DFT results

Within harmonic transition-state theory on RPBE//rev-vdW-DF2, CH₂CNC* → CH₂C* + CN* on Ir(111) is found to have a 200 °C forward rate constant, log10(k/s⁻¹) of 7.3, a 300 °C forward rate constant, log10(k/s⁻¹) of 8.4, a 400 °C forward rate constant, log10(k/s⁻¹) of 9.2 and a 300 °C reverse rate constant per site at unit coverages, log10(k/s⁻¹) of 2.0.

SbH₃ on hydroxylated α-cristobalite SiO₂(101) with 4.9 Q3 silanols per nm² (associative (non-dissociative) adsorption at 0.61 nm⁻²) was studied in r2SCAN+rVV10, where its surface distortion energy equals 0.00 eV, its energy cost of distorting the adsorbate from its free geometry to its adsorbed geometry equals 0.00 eV, its interaction term of the adsorption energy, with adsorbate and surface in their deformed geometries equals -0.26 eV, its nonlocal correlation contribution to the adsorption energy (dispersion) equals -0.16 eV, its ΔE_ZPE on adsorption equals 0.03 eV and its highest-frequency harmonic mode of the adsorbate equals 1955 cm-1.

Within RPBE//rev-vdW-DF2, *SiI₃N(CH₃)₂ → *SiI₂N(CH₃)₂ + *I on t-WSi₂(112) (tetragonal phase, Si-terminated) (remark: not checked against measurements) is found to have a reaction energy relative to isolated adsorbed species, without coadsorbate interactions of -1.67 eV.

Within r2SCAN on r2SCAN+rVV10 geometries, the reaction Ti-O + H2O → Ti-OH + H-O of one molecule with one Ti-O bond in TiO₂ glass (a single typical 2.02 Å bond between the attacked Ti (bound to 6 O) and the leaving O (bound to 3 Ti, angles to the bond 101° and 138°)) (remark: barely checked against measurements; a learned potential made the glass; other bonds change too; probably about 0.2 eV too low, to judge by coupled cluster on molecules; the search is unsure in glasses with a metal; includes the molecule's move from another atom, where it may react more easily; the attacked bond doesn't fully break; a higher saddle may lie on the way) is found to have an activation barrier ΔE‡ referenced to the molecule's most stable precursor state at the bond of 0.47 eV.

Within r2SCAN ΔSCF on HSE06 geometries, an N atom (bonded to 3 Ga at 1.87 to 1.88 Å; 3.6 Å from the defect's centre; 0.8 Å into the Al0.25Ga0.75N from the interface at the N face (000-1) of Al0.25Ga0.75N) at a Si dangling bond (backed by three N) (charge 0; spin moment 1 μB; 1.0 Å into the amorphous Si3N4 from the interface at the N face (000-1) of Al0.25Ga0.75N) in a stack of Si₃N₄/Al₀.₂₅Ga₀.₇₅N (polar faces) (remark: atoms' shifts narrowly missed their lab check; one small model of the interface; the mean of any spin-split line) is found to have a N 1s core-level shift (CLS) referenced to the same atom in the defect-free cell of 0.00 eV.

Within PBEsol + non-self-consistent spin-orbit coupling on rescaled r2SCAN geometries, a free-standing 0.76 nm thick (10-10) film of WC (P-6m2) (6 atomic layers, unlike faces with the top one C-terminated) (remark: a lower magnetic state may have been missed; functionals differ widely on its moments) is found to have a N(E_F) of 0.704 states/(eV atom).

the reaction SiCl2OCH3* → SiClOCH3* + Cl* on Si-terminated NbSi2(10-12) was studied in optB88-vdW//rev-vdW-DF2 (remark: not checked against measurements), where its reaction energy relative to isolated adsorbed species, without coadsorbate interactions equals -0.09 eV.

Within scalar-relativistic Hartree-Fock, an isolated neutral Se–Y atom pair (lowest electronic state found, unrestricted calculation) (remark: unlike r2SCAN's) is found to have a net number of unpaired electrons at 0.35 Å of 3 and a net number of unpaired electrons at 1.5 Å of 1.

Within r2SCAN, Taᵢ in diamond cubic silicon (at the global minimum of its migration energy profile) (remark: this method missed its lab check) is found to have a relaxation volume of the defect with charge +1, electron chemical potential at the VBM of 8.8 Å³ and a relaxation volume in charge state +1 with the Fermi level at the conduction band minimum of 6.0 Å³.

Cu_Al in cubic AlIr (Pm3̄m, #221) was studied in r2SCAN, where its relaxation volume in a 216-site supercell equals -2.0 Å³, its separation between the defect atom and its nearest Ir neighbour equals 2.63 Å and its net atomic charge of the Cu defect atom from Bader analysis equals 0.28 e.

Within PBE0-D3(BJ)/SMD//B3LYP-D4, the aqueous reaction H2O + SiH(GeH3)3 → SiH(OH)(GeH3)2 + GeH4 (undissociated molecules at 1 mol/L in pure water, no explicit solvent) (remark: checked against only a few measurements) is found to have a Δ_rG(25 °C) of -32.9 kJ mol⁻¹.

Within r2SCAN ΔSCF, a random atom in amorphous InGaZnO₄ quenched at 3 K/ps (no defects introduced) (remark: not checked against measurements; a learned potential made the glass) is found to have a mean Zn 2p core-level binding-energy shift over the 4 sites bonded to 5 O (relative to the Zn mean in the defect-free film) of -0.14 eV.

Al(CH3CH(CH3)O)(N(CH3)2)2 adsorbed on Al-terminated γ-TiAl(110) was studied in detailed balance with unit sticking on rev-vdW-DF2 (remark: this method missed its lab check on binding energies), where its lg(k_des/s⁻¹) at T = 200 °C equals -10.6, its lg(k_des/s⁻¹) at T = 300 °C equals -5.0 and its lg(k_des/s⁻¹) at T = 400 °C equals -1.1.

dissociative electron ionisation of an isolated NF₂Cl molecule into NF₂⁺, atomic chlorine and 2 outgoing electrons was studied in B2GP-PLYP-D3(BJ)//ωB97X-D3(BJ) (remark: not checked against measurements), where its 0 K thermochemical threshold energy equals 13.01 eV.

Within r2SCAN+rVV10//rev-vdW-DF2, SiHOC(CH₃)(CHC(CH₃)(O)) adsorbed on the Ru (0001) facet (remark: the same calculation in rev-vdW-DF2 missed its lab check) is found to have a formation energy w.r.t. CH₄(g) + H₂O(g) + SiH₄(g) + H₂(g) of 2.21 eV.

Within r2SCAN+rVV10, the reaction Hf(NMe2)4 → C8H23HfN4* + H* (by C-H scission; Hf(NMe2)4 = tetrakis(dimethylamido)hafnium) at a full inhibitor layer of acetic acid (bound by AcOH → C2H3O2* + ½ H2; 6.7 per nm²), less one molecule per cell, on Cu(111) (clean surface) (1.48 nm² supercell) (remark: not checked against measurements) is found to have an energy of the transition state with respect to the separated reactants of 0.23 eV and an energy barrier with respect to the adsorbed state of 1.12 eV.

Within RPBE + harmonic transition-state theory on rescaled rev-vdW-DF2 geometries and vibrations, H penetration into Pd(100) (1.6 H/nm², most stable surface site → most stable subsurface site within the top 2.15 Å, no tunneling correction) is found to have a lg(k/s⁻¹) at 200 °C of 9.5, a lg(k/s⁻¹) at 300 °C of 10.1 and a lg(k/s⁻¹) at 400 °C of 10.5.

the gas-phase reaction Mo(Me-amd)3 + H2 → MoH(Me-amd)2 + HMe-amd (Me-amd: N,N'-dimethylacetamidinato) was studied in ωB97M(2)//PBE0-D3(BJ) (remark: not checked against measurements; oxidative addition wasn't searched), where its enthalpy of activation at 298 K (one step, relative to separated reactants) equals 156.2 kJ mol⁻¹.

the gas-phase electron-impact dissociative ionization SiFClBr₂ + e⁻ → Cl⁺ + SiFBr₂ + 2e⁻ was studied in PBE0-D3(BJ)//ωB97X-D3(BJ) (remark: not checked against measurements), where its 0 K thermochemical threshold energy equals 17.54 eV.

Within rev-vdW-DF2, the band of the rock of CH3 bonded to Si (mixed with the bend of OH bonded to two Al; the 2nd highest in wavenumber of 3 such; 2 modes per cell) at the reacting site after the step O-H* + SiMe3Cl → O-SiMe3* + HCl on hydroxylated α-Al2O3(0001), with 15.3 bridging OH per nm² (1.4 nm² cell) (remark: such values missed their lab check in r2SCAN+rVV10; the product may have lower forms) is found to have an intensity-weighted mean harmonic frequency of 750 cm-1.

Within HSE06, Siᵢ migration in ferroelectric orthorhombic hafnia (path: the lowest for long-range travel along one line, charge +4) (remark: a rival form or path lies close; not checked against measurements) is found to have a minimum eigenvalue of ΔP_ij = P_ij(saddle) − ⟨P_ij(ground state)⟩, averaged over orientations, P being the elastic dipole tensor (positive for expansion) of -18.9 eV, a ΔP_2 (ΔP_1 ≤ ΔP_2 ≤ ΔP_3), principal values of the saddle-point elastic dipole minus the orientation-averaged ground-state dipole, positive = expansive of -4.6 eV and a highest principal value of the activation elastic dipole tensor (saddle point minus orientation-averaged ground state, positive for expansion) of 13.0 eV.

Within PBEsol, Hf₀.₅Zr₀.₅O₂:Al (6.25 cat%) in the monoclinic P21/c phase with compensating V_O on 1.56% of sites (in-plane cell vectors of the polar phase's (111) plane scaled by +3% biaxial strain, own orientation of lowest energy, one special quasi-random Hf₁₅Zr₁₅Al₂O₆₃ cell) (remark: not checked against measurements) is found to have a minimum pseudocubic lattice parameter of 4.966 Å, a median of the three pseudocubic lattice parameters of 5.129 Å and a largest of the three pseudocubic cell lengths of 5.297 Å.

polar orthorhombic (Pca21) Hf0.5Zr0.5O2 with In on 12.5% of the cation sites and Nb on 12.5% of the cation sites (stress-free, one quasi-random Hf12Zr12In4Nb4O64 cell, single domain, axis 1 the long one and 3 along the polarization as counted from fluorite) was studied in r2SCAN+rVV10 (remark: not checked against measurements), where its elastic constant C44 equals 87 GPa, its elastic constant C55 equals 82 GPa and its elastic constant C66 equals 121 GPa.

Within HSE06 on r2SCAN geometries, an In atom (neighbours O at 2.10, 2.14, 2.16, 2.31, 2.37 and 2.38 Å; nearest metal In at 3.34 Å; 4.77 Å from the defect) at an O vacancy (charge +1; the missing O was bonded to 3 In and 1 Ga; nearest metals Ga at 1.7 Å, In at 2.2 Å, In at 2.5 Å, In at 2.9 Å and In at 3.4 Å) in amorphous oxide with a metal composition of In:Ga:Zn = 3:1:1 (remark: a learned potential made the glass; this form is never the stable one in HSE06) is found to have a N_s↑ − N_s↓ in the atom's PAW sphere of 0.002 electrons, a p-orbital spin population in the atom's PAW sphere of 0.001 electrons and a d-orbital spin population in the atom's PAW sphere of 0.001 electrons.